First-principles data

[r2SCAN molecular dynamics] H-terminated Si(100)-(2×1) (initially one H per dimer atom) with 5.1 H atoms per nm² replaced by I, recoil ejection of SiI from the surface, single trajectory, recoil energy 28.13 eV, whole SiI group kicked along the outward surface normal, 3 Si–Si bonds to the surface, group's Si atom 2.35 Å below the topmost atom, 1.18 nm² cell, 0 K: zenith angle of the direction of travel as the ejected Si clears the surface = 17 deg, parallel kinetic energy E_∥ of Si on clearing the surface = 0.14 eV, lattice kinetic energy as the departing Si atom clears the slab = 0.83 eV, largest slab-atom displacement at the moment the ejected Si comes clear = 0.46 angstrom